{"formula": "SnMgO2", "case": "sheet, +3% uniaxial strain along a shortest lattice vector", "xc": "PW91", "calculated lowest direct bandgap [eV]": 3.034}